cubic diamond (carbon), Mo_C, net charge +2 e / r²SCAN (remark: such values missed their lab check; one k-point can split like atoms by about 0.3 eV) / C 1s binding-energy shift from the defect-free crystal in the initial-state approximation (average of 3 atoms 1.8 Å from the defect center) 1.64 eV / initial-state C 1s core-level shift ΔEB with respect to the perfect crystal for the atom at 2.1 Å from the defect centre 0.86 eV / C 1s binding-energy shift from the defect-free crystal in the initial-state approximation (average of 3 atoms 2.2 Å from the defect center) 2.73 eV / C 1s binding-energy shift from the defect-free crystal in the initial-state approximation (average of 3 atoms 2.5 Å from the defect center) 2.33 eV / C 1s binding-energy shift from the defect-free crystal in the initial-state approximation (average of 5 atoms 2.7 Å from the defect center) 1.71 eV / C 1s binding-energy shift from the defect-free crystal in the initial-state approximation (average of 2 atoms 3.6 Å from the defect center) 1.78 eV